First-principles data

At the r2SCAN level, YCrCoSi2 [P4/nmm] shows a modulus of elasticity in shear of 92 GPa and an E of 222 GPa. According to r2SCAN, TaW2Mn4B4 [I4/mmm] has a modulus of elasticity in shear of 164 GPa and an E of 412 GPa. At the r2SCAN+U level, manganous ferrite (MnFe2O4) [Imma] shows a modulus of elasticity in shear of 71 GPa and an E of 190 GPa. According to r2SCAN, Zr3Nb2Sn2As [P4/mmm] has a modulus of elasticity in shear of 40 GPa and an E of 110 GPa. According to r2SCAN, tetragonal platinous oxide has a modulus of elasticity in shear of 45.3 GPa and an E of 127 GPa. At the r2SCAN level, Sc2Nb3V2Mn8 [I-4] shows a modulus of elasticity in shear of 68 GPa and an E of 157 GPa. According to r2SCAN+rVV10, Cs7Pb7O9(BO3) [R3] has a modulus of elasticity in shear of 9 GPa and an E of 23 GPa. At the r2SCAN level, CsMg(BF4)3 [R-3] shows a modulus of elasticity in shear of 6 GPa and an E of 15 GPa.